Simulation summary

Crystal & Space group & Method & Remark & Result \\
\hline
orthorhombic Ca3La3Si4 & Amm2 & r²SCAN & - & DOS(EF) 0.45 per eV per atom \\
NaTiO2 & C2/m & r²SCAN+U & - & magnitude of e²qQ/h at the Ti site 25.6 MHz; frequency of the uppermost Ti NQR line 4.99 MHz; EFG Vzz (O) -1.15 ×10²¹ V/m²; ηQ(O) 0.14; magnitude of e²qQ/h at the O site 0.715 MHz; frequency of the uppermost O NQR line 0.214 MHz \\
tetragonal FeGa2Ti2 & I41/amd & r²SCAN & - & absorption cross section per particle volume (C_abs/V) for a small sphere immersed in water, 400 to 700 nm 12 μm²/μm³; absorption cross section per particle volume (C_abs/V) for a small sphere immersed in water, 700 to 1350 nm 3.1 μm²/μm³ \\
tetragonal As4BeCdGe2 & I-4 & r²SCAN & - & mh* (ab plane) 0.31 m_0; c-axis hole effective mass 0.37 m_0 \\
rhombohedral CGeTa2 & R3m & r²SCAN & metallic, and in good metals electrons carry most of the heat & ratio of bulk to shear moduli (K/G) 1.98; longitudinal sound velocity 5.39 km s⁻¹; transverse elastic wave velocity vt 2.96 km s⁻¹; average acoustic velocity 3.30 km s⁻¹; TD 407 K; minimum phonon thermal conductivity 1.1 W m-1 K-1 \\
PdTeO4 & C2/c & r²SCAN shifted to the HSE06 gap & - & calculated E_onset − Eg 0.08 eV; direct absorption onset at α = 10 μm⁻¹ 2.98 eV; direct contribution to the absorption coefficient at 589 nm 0.00 per μm; ideal solar cell efficiency η (thickness L = 0.5 μm, direct absorption) 12.2 % \\
monoclinic FePt6Ta2 & C2/m & r²SCAN & - & magnetization M 0.00 μB per atom \\
orthorhombic BaBeS2 & Ama2 & r²SCAN & - & dNN(Be–S) 2.12 Å; dNN(Ba–S) 3.10 Å \\
LaAgSn & P63mc & r²SCAN & - & La 5d contribution to N(EF) in states per eV per La atom 0.16; La 4f contribution to N(EF) in states per eV per La atom 0.011; Ag 4d contribution to N(EF) in states per eV per Ag atom 0.013; Sn 5s contribution to N(EF) in states per eV per Sn atom 0.001; Sn 5p contribution to N(EF) in states per eV per Sn atom 0.043 \\
Cu2FeV3(PO4)6 & P1 & r²SCAN+U & - & dNN(P–O) 1.50 Å; dNN(V–O) 1.84 Å; dNN(Fe–O) 1.92 Å; dNN(Cu–O) 2.08 Å \\
orthorhombic MgPtSi & Pnma & r²SCAN & - & reflectance trough wavelength 390 nm; reflectivity at the dip 33 % \\
tetragonal CuF6Fr2 & I4/mmm & r²SCAN shifted to the HSE06 gap & - & ordinary-ray index of refraction at a wavelength of 589 nm 1.77; nc(589 nm) 1.84 \\